Formula; Symmetry; Case; Method; Remark; Formation energy [eV per atom]
PdV; P4/nmm; -; DFT (r2SCAN); -; -0.2
Mo2TaSi4; Amm2; -; DFT (r2SCAN); -; -0.4
Ba6Au2Al; Fmmm; -; DFT-LDA; doubtful: it includes the strain energy of another functional's geometry; -0.3
VTi3C2N2; C2/m; -; PET-OMat-S (machine-learned potential); -; -1.2
Na2PSe3; Cmce; -; DFT (r2SCAN); -; -0.9
GaIrBa2N; P4/mmm; -; DFT (r2SCAN); -; -0.5
La4GaSb; C2/c; -; BLYP; -; -0.6
Ta2FeBa3O9; P-3m1; -; DFT (r2SCAN); -; -3.1
BiSb3O2S4; Cm; -; DFT (r2SCAN); -; -0.6
Sn6InRh4; I-42m; -; DFT (PBEsol); -; -0.4
Sn2SbTe4; Fdd2; -; DFT (PBEsol); -; -0.1
VTi2HfSe8; P2/m; sheet, 1-layer slab; HSE06+D3(BJ); doubtful: it includes the strain energy of another functional's geometry; -1.0
TaIr; Pmma; -; MS1; doubtful: it includes the strain energy of another functional's geometry; -0.6
Y2NCl3; Pbcn; -; MACE-MPA-0 (machine-learned potential); -; -2.2
TiTaZr2O8; C222; -; DFT (PBEsol); -; -3.2
NiYF5; C2/c; -; DFT (PBEsol); not the ground state; -3.0